Crystal  Space group  Case  Method  Remark  Result
reaction RuCp2* + O* → Ru(Cp)* + cyclo[CH(O)CHCHCHCH]* on Ru(0001)  -  -  optB88-vdW//rev-vdW-DF2  the same calculation in rev-vdW-DF2 missed its lab check; the path may rise further; only an estimate, as no saddle converged  activation barrier with respect to the separately adsorbed reactants 1.29 eV
amorphous InGaZnO4  -  Ga atom (bonded to 5 O; 3.91 Å from the defect) at an O vacancy holding one H (charge +1; as H on metal; the missing O was bonded to 3 In and 1 Zn; nearest metals Zn at 1.8 Å, In at 2.2 Å, In at 2.3 Å, In at 2.5 Å and Zn at 3.0 Å)  r2SCAN  such values missed their lab check; a learned potential made the glass  nuclear quadrupole coupling constant C_Q of ⁷¹Ga 10.7 MHz; electric-field-gradient (EFG) asymmetry η 0.09
wurtzite GaN  P63mc  interstitial F next to interstitial H, charge 0, atom: Ga with 3 N at 1.91 to 1.93 Å and 1 F at 1.94 Å, 1.9 Å from the defect  HSE06 ΔSCF on r2SCAN geometries  such values missed their lab check, which had only other elements  Ga 2p binding energy shift with respect to the pristine bulk 0.66 eV
the reaction Ta((CH3)3CN)(N(CH3)2)3(NH3)* → Ta((CH3)3CN)(N(CH3)2)3* + NH3* on N-terminated ε-TaN(10-11)  -  -  RPBE//rev-vdW-DF2  this method puts whole depositions too far uphill  energy change of the surface reaction, each species adsorbed on its own -1.78 eV
amorphous SiO2 surface bearing 4.1 OH groups per nm²  -  reaction O-H* + HfCp(NMe2)3 → O-Hf(C5H5)(NMe2)2* + HNMe2 (HfCp(NMe2)3 = (cyclopentadienyl)tris(dimethylamido)hafnium) at a full inhibitor layer of butylphosphonic acid (bound by BuPO3H2 + OH* → PC4H10O3* + H2O; 3.4 per nm²), less one molecule per cell,, 1.45 nm² supercell  r2SCAN+rVV10  a spectator ligand has slipped on or left its metal; one patch of a glass that a learned potential made; the slab has a lower form  reacting H-N distance at the transition state 1.04 Å; reacting Hf-O distance at the transition state 2.98 Å; reacting O-H distance at the transition state 1.70 Å; reacting Hf-N distance at the transition state 2.30 Å
H at the Σ5 (210)[001] symmetric tilt grain boundary in fcc Rh  -  interstitial, 3.1 solute atoms per nm²  r2SCAN + Landauer transport  this method missed its lab check on pure metals' clean boundaries; may not be converged  additional specific resistance due to the solute 0.002 fΩ m²; RA product 0.311 fΩ m²; 1 − T̄ (T̄ = mean electron transmission probability) 42.3 %; G/A (Landauer) 1.360 ×10¹⁵ S/m²
clean InP(001) with the (2×4) mixed-dimer reconstruction  -  reaction GaCl3(g) → GaCl2* + Cl* (dissociative adsorption; GaCl2 goes to the P atom and Cl to the In atom) at the two atoms of one dimer (bare In and bare P), 2.77 nm² surface cell  r2SCAN+rVV10  this method missed its lab check on barriers; the saddle may be that of another motion  energy barrier measured from the adsorbed state 0.44 eV; ΔETS with reactants at infinite separation as reference -1.67 eV; reverse activation energy 0.00 eV; Ea,overall (largest energy increase from any state to a later one) 0.44 eV
wurtzite-type Al0.75Sc0.25N with boron substituted on 4.17% of the cation sites  -  stress-free, single Al34Sc12B2N48 special quasirandom structure, collective polarization reversal through the hexagonal-BN-like intermediate  LDA  the same calculation in r2SCAN+rVV10 missed its lab check; real films switch at far lower fields  intrinsic coercive field from max. dE/dP along the path, forward switching 13.3 MV/cm; Ec (intrinsic, max. path slope, backward) 13.0 MV/cm
gaseous Si(CH3)3(OSi(OSiH3)3)  -  -  ωB97X-D3(BJ)  -  μ 1.66 D
gaseous GaH(OH)  -  name: hydrido(hydroxo)gallium  PBE0-D3(BJ)//ωB97X-D3(BJ)  not checked against measurements  ionization energy without geometry relaxation 8.33 eV; adiabatic ionisation potential (AIP) 7.31 eV; EA (vertical) 0.94 eV; AEA 1.33 eV; VDE of the anion 1.79 eV
gaseous Mo(O2CH)  -  name: (formato)molybdenum  ωB97M-V without VV10//ωB97X-D3(BJ)  not checked against measurements  rotationally averaged electronic polarisability in the static limit 11.1 Å3
polar orthorhombic (Pca21) Hf0.75Zr0.25O2 with Sr on 6.25% of the cation sites and compensating vacancies on 3.12% of the O sites  -  relaxed lattice parameters and positions (zero stress), one Hf23Zr7Sr2O62 SQS, no configurational averaging  r2SCAN+rVV10  -  average transverse effective charge Z*T of Sr 2.64 e; average transverse effective charge Z*T of Hf 5.16 e; average transverse effective charge Z*T of Zr 5.23 e; average transverse effective charge Z*T of O -2.59 e